According to r2SCAN+rVV10, orthorhombic Ba2YGaTe5 (No. 36) has a dE_g/dP of -57.3 meV/GPa, a theoretical ∂Eg/∂(ln V) of 1.82 eV, a theoretical change in the smallest direct energy gap per unit volumetric strain of 1.82 eV and a K of 31.8 GPa.
According to r2SCAN meta-GGA, orthorhombic SrPtS3 (No. 62) has an energy above hull (E_hull) of 47 meV atom⁻¹, a cohesive energy (E_coh) of 4.48 eV atom⁻¹, a mass density of 6.08 g/cm^3 and a ΔEf with SOC of -1.212 eV atom⁻¹.
At the r2SCAN meta-GGA level, orthorhombic Ba2MgAu2 (No. 72) shows a n(Ba 5p) per atom summed over filled states of 6.0, an occupied Ba 5p band centre relative to EF of -14.35 eV, a n(Au 5d) per atom summed over filled states of 9.9 and an occupied Au 5d band centre relative to EF of -4.80 eV.
At the r2SCAN meta-GGA level, Ba2NiAgN (P4/mmm) shows an EFG tensor eigenvalue Vzz for Ba of -24.3 ×10²¹ V/m², a ηQ(Ba) of 0.62, a Ba quadrupolar coupling constant CQ (absolute value) of 139 MHz, a highest nuclear quadrupole resonance frequency of barium of 73.7 MHz, an EFG tensor eigenvalue Vzz for Ni of -2.17 ×10²¹ V/m² and a ηQ(Ni) of 0.00.
At the r2SCAN+rVV10 level, C14H21BrO3 (P21) shows a n(C 2p) per atom summed over filled states of 2.9, a band center ε_2p − E_VBM of occupied C states of -4.16 eV, a n(H 1s) per atom summed over filled states of 0.7, a band center ε_1s − E_VBM of occupied H states of -4.63 eV, a n(O 2p) per atom summed over filled states of 4.4 and a band center ε_2p − E_VBM of occupied O states of -3.56 eV.
According to r2SCAN meta-GGA, orthorhombic Ni4GaGe3 (No. 26) has a n(Ni 3d) per atom summed over filled states of 8.9, an occupied Ni 3d band centre relative to EF of -2.39 eV, a n(Ga 4s) per atom summed over filled states of 1.2, an occupied Ga 4s band centre relative to EF of -6.94 eV, a n(Ga 4p) per atom summed over filled states of 2.2 and an occupied Ga 4p band centre relative to EF of -4.28 eV.
According to r2SCAN meta-GGA, tetragonal V7Ni (No. 139) has a shear modulus G of 61.6 GPa, a Young's modulus of elasticity of 167 GPa, a Poisson's coefficient ν of 0.36, a mass density of 6.72 g/cm^3, a K of 194 GPa and an elastic anisotropy (universal index) of 0.28.
At the r2SCAN+SOC level, monoclinic MoO2ICl (No. 9) shows a ΔSO of 0.27 eV, a spin splitting ΔEVB of 32 meV and a magnitude of the conduction-band spin splitting of 63 meV.
According to r2SCAN meta-GGA, tetragonal Mg3Au4In (No. 123) has an unscreened Drude ħω_p of 7.91 eV, a minimum principal-axis bare plasma energy ħω_p,min of 7.84 eV, a plasmonic FOM (−Re ε/Im ε) at 633 nm of 1.8, a solar absorptance αs (opaque) of 16 %, a visible transmittance T_vis at a film thickness of 10 nm of 20 % and a hyperbolic bandwidth of 0.00 eV.
At the r2SCAN+rVV10 level, monoclinic CaIn4Bi2 (No. 14) shows a N(EF) of 0.34 per eV per atom.
According to r2SCAN meta-GGA, Zr2SnGeTe2 (P-4m2) has a CIELAB lightness L* of 75, a CIELAB a* (+ red, − green) of 0.00, a b* (CIELAB color) of 1 and a metric chroma C*ab of 1.
According to r2SCAN meta-GGA, orthorhombic Ba2Ni2Cu (No. 71) has a n(Ba 5p) per atom summed over filled states of 6.0, an occupied Ba 5p band centre relative to EF of -13.89 eV, a n(Ni 3d) per atom summed over filled states of 9.1, an occupied Ni 3d band centre relative to EF of -1.36 eV, a n(Cu 3d) per atom summed over filled states of 9.8 and an occupied Cu 3d band centre relative to EF of -2.85 eV.
At the r2SCAN+rVV10 level, C11H9ClN2O4 (P-1) shows a theoretical minimum direct band gap of 1.45 eV.
At the r2SCAN+U level, tetragonal LiCuScF6 (No. 102) shows an average Bader volume of Li of 3.0 Å3, an average Bader volume of Cu of 8.8 Å3, an average Bader volume of Sc of 8.2 Å3 and an average Bader volume of F of 13.8 Å3.
According to HSE06 hybrid DFT, triclinic C16H24Br2O8 (No. 2) has a theoretical VBM–CBM gap of 4.16 eV.
At the r2SCAN meta-GGA level, orthorhombic La2NiSn4 (No. 38) shows an E_f of -0.71 eV atom⁻¹.